DFT results

Y$_{2}$RuO$_{6}$ (#14)
functional: DFT-r2SCAN
modulus of rigidity (G): 46 GPa
tensile modulus: 116 GPa

Sc$_{3}$MgNi$_{4}$ (#166)
functional: DFT-r2SCAN
formation energy from the elements: -0.4 eV per atom

barium zinc fluoride (BaZnF$_{4}$) (#36)
functional: rev-vdW-DF2
density: 5.14 g/cm^3
energy relative to competing phases: 2 meV atom⁻¹

Ta$_{3}$Cu$_{2}$ (#139)
functional: the bands' velocities (r2SCAN, with PBEsol's spin-orbit correction)
Drude plasma frequency from r2SCAN, SOC-corrected where applicable: 4.35 eV